Computed values

Within r2SCAN, SrZrTiIr2 [#119] is found to have a shear modulus of 28.4 GPa, a Young's modulus of 79.0 GPa, a Poisson ratio of 0.39, a density of 9.36 g/cm³, a hydrostatic bulk modulus of 121 GPa and a universal anisotropy index of 1.4.
Within r2SCAN shifted to the HSE06 gap, PbCH5SBr3 [Pm] is found to have a refractive index at 589 nm (at 21° from c) of 2.15, a refractive index at 589 nm (at 16° from a) of 2.28 and a refractive index at 589 nm (along b) of 2.29.
Within r2SCAN, K2Zn3AcF12 [#166] is found to have a magnetic moment of 0.06 μB per atom.
Within r2SCAN+U shifted to the HSE06 gap, Cs2UMo3O12 [P2/c] is found to have a calculated onset above band gap of 0.82 eV, an onset of direct absorption at 10 per μm of 1.92 eV, a direct absorption at 589 nm of 11 per μm and an efficiency of an ideal solar cell 0.5 μm thick by direct absorption of 14.0 %.
C2H6Se2 [#43] was studied in HSE06, where its calculated band gap equals 3.06 eV.
Cu4S2Cl5 [#2] was studied in r2SCAN, where its volume equals 22.8 Å³ per atom.
Ba4Zn3Ga [#25] was studied in r2SCAN, where its interband ε2 (3 eV) equals 6.3 and its interband ε2 (5 eV) equals 2.8.
Within HSE06, C30H28S2 [#2] is found to have a calculated band gap of 2.75 eV.